First-principles data

formula & space group & case & functional & shortest Ti–Ti distance [Å] & smallest separation between any titanium atom and its nearest tungsten neighbour [Å] & smallest separation between any titanium atom and its nearest carbon neighbour [Å] & shortest W–W distance [Å] & smallest separation between any tungsten atom and its nearest carbon neighbour [Å] & shortest C–C distance [Å] \\
\hline
tungsten carbide & #187 & Ti randomly substituted for W, 2.9 defects per 100 lattice sites, i.e. 6% of the W sublattice & PBEsol & 4.03 & 2.80 & 2.18 & 2.82 & 2.16 & 2.76 \\